Simulation summary

Calculations on Y(AsF6)(BF4)2 (P21/m) with r²SCAN yield a total magnetic moment per atom of 0.00 μB per atom.
Calculations on Sr15Ti16GeO48 (Fmm2) with r²SCAN yield a total magnetic moment per atom of 0.00 μB per atom.
Calculations on the barium actinium sulfide BaAc2S4 (I-42d, No. 122) with r2SCAN+rVV10 yield a density of 6.30 g/cc, an energy relative to competing phases of -25 meV per atom and an E_coh of 5.74 eV per atom.
Calculations on ordered Hg0.25Zn0.75Te (Pmn21, No. 31) with DD-RSH-CAM with spin-orbit coupling yield a computed band gap of 1.76 eV.
Calculations on W3Ni2CaBa6O18 (P-3m1, No. 164) with r2SCAN+U yield a maximum local magnetic moment of 1.74 Bohr magnetons, a Js of 0.00 T and an energy of the lowest non-ferromagnetic order relative to the ferromagnetic state of -5 meV per magnetic atom.
Calculations on the indium gallium bismuth oxide In34GaBi33O (P1, No. 1) with r²SCAN yield an enthalpy of formation of -0.05 eV per atom.
With HSE06, we obtain for ScTlGeS4 (P21, No. 4) a computed band gap of 2.60 eV.
Calculations on a dilute B solute in Tc3C2 (P-6m2) with r²SCAN yield a solution energy of B on the C site of -0.96 eV, a ΔH_sol(B on C site) at saturation of -0.10 eV and a relaxation volume of B on the C site of 1.0 Å3.
Calculations on beta-magnesium molybdate with r2SCANh yield an enthalpy of formation of -2.47 eV per atom. When it is measured, the formation enthalpy is -329.9 kcal/mol, or -2.384 eV/atom (298 K).
With r2SCAN+rVV10, we obtain for Ga2MgSiN4 (Pmn21, No. 31) a total magnetic moment per atom of 0.00 μB per atom.
With r2SCAN+rVV10, we obtain for the (110) face of sodium magnesium indium telluride NaMg2InTe4 (I-42m, No. 121) an E_surf of 0.42 J m-2.
With r2SCAN+U, we obtain for Cr8O21 (P-1) a total magnetic moment per atom of 0.00 μB per atom.